Formula  Case  Method  E_vac − E_VBM [eV]
aluminum arsenide (AlAs)  (110) surface slab, about 14 Å thick, with phosphorus in place of the outermost arsenic  PBE+D3(BJ)  5.35